Calculations on CuInTeS [I2₁2₁2₁] (T = 300 K) with r²SCAN+rVV10 yield a cubic anharmonicity of the forces at classical thermal amplitudes as a percentage of the harmonic term of 22, a four-phonon scattering as a percentage of all scattering of heat-carrying phonons of 20 and a tunnelling contribution as a percentage of thermal conductivity of 1.
Calculations on yttrium sulfofluoride (YSF) [R3̄m] (T = 600 K) with DFT (r2SCAN) yield a cubic anharmonicity of the forces at classical thermal amplitudes as a percentage of the harmonic term of 25, a four-phonon scattering as a percentage of all scattering of heat-carrying phonons of 14 and a tunnelling contribution as a percentage of thermal conductivity of 11.
With r²SCAN+U, we obtain for LaMnSbO6 [P312] (at 300 K) a cubic anharmonicity of the forces at classical thermal amplitudes as a percentage of the harmonic term of 14, a four-phonon scattering as a percentage of all scattering of heat-carrying phonons of 5 and a tunnelling contribution as a percentage of thermal conductivity of 2.
With r²SCAN+rVV10, we obtain for CsRbAuSb [P2₁/m] (T = 300 K) a cubic anharmonicity of the forces at classical thermal amplitudes as a percentage of the harmonic term of 29, a four-phonon scattering as a percentage of all scattering of heat-carrying phonons of 14 and a tunnelling contribution as a percentage of thermal conductivity of 16.
With r²SCAN+rVV10, we obtain for dilead trioxide (Pb₂O₃) [R3̄] (T = 300 K) a cubic anharmonicity of the forces at classical thermal amplitudes as a percentage of the harmonic term of 18, a four-phonon scattering as a percentage of all scattering of heat-carrying phonons of 5 and a tunnelling contribution as a percentage of thermal conductivity of 7.
With DFT (r2SCAN), we obtain for BaPtGeO₆ [P312] (T = 600 K) a cubic anharmonicity of the forces at classical thermal amplitudes as a percentage of the harmonic term of 21, a four-phonon scattering as a percentage of all scattering of heat-carrying phonons of 13 and a tunnelling contribution as a percentage of thermal conductivity of 11.
Calculations on Lu₂GeO₅ [P2₁/c] (T = 600 K) with DFT (r2SCAN) yield a cubic anharmonicity of the forces at classical thermal amplitudes as a percentage of the harmonic term of 21, a four-phonon scattering as a percentage of all scattering of heat-carrying phonons of 16 and a tunnelling contribution as a percentage of thermal conductivity of 32.
Calculations on Cr₃Pt [Pm3̄n] (T = 600 K) with DFT (r2SCAN) yield a cubic anharmonicity of the forces at classical thermal amplitudes as a percentage of the harmonic term of 20, a four-phonon scattering as a percentage of all scattering of heat-carrying phonons of 10 and a tunnelling contribution as a percentage of thermal conductivity of 5.